Zn12Bi (I4/mmm) was studied in r²SCAN, where its Zn 3d electron count per atom (filled states) equals 10, its barycentre of the filled part of the Zn 3d band referenced to the Fermi energy equals -7.98 eV, its Bi 6s electron count per atom (filled states) equals 2.0, its barycentre of the filled part of the Bi 6s band referenced to the Fermi energy equals -11.59 eV, its Bi 6p electron count per atom (filled states) equals 3.9 and its barycentre of the filled part of the Bi 6p band referenced to the Fermi energy equals -3.89 eV. tetragonal Zn2Pd4HfMg (P4/mmm, tetragonal) was studied in r²SCAN, where its Hf 5d electron count per atom (filled states) equals 3.0, its barycentre of the filled part of the Hf 5d band referenced to the Fermi energy equals -3.24 eV, its Pd 4d electron count per atom (filled states) equals 9.4, its barycentre of the filled part of the Pd 4d band referenced to the Fermi energy equals -3.63 eV, its Zn 3d electron count per atom (filled states) equals 10 and its barycentre of the filled part of the Zn 3d band referenced to the Fermi energy equals -7.46 eV. cubic SnV4Nb (F-43m, cubic) was studied in r²SCAN, where its Sn 5p electron count per atom (filled states) equals 3.1 and its barycentre of the filled part of the Sn 5p band referenced to the Fermi energy equals -3.66 eV. hexagonal Sn3Pt2RhY3 (P-62m, hexagonal) was studied in r²SCAN, where its Y 4d electron count per atom (filled states) equals 2.1, its barycentre of the filled part of the Y 4d band referenced to the Fermi energy equals -2.69 eV, its Rh 4d electron count per atom (filled states) equals 8.4, its barycentre of the filled part of the Rh 4d band referenced to the Fermi energy equals -2.61 eV, its Pt 5d electron count per atom (filled states) equals 9.0 and its barycentre of the filled part of the Pt 5d band referenced to the Fermi energy equals -3.54 eV.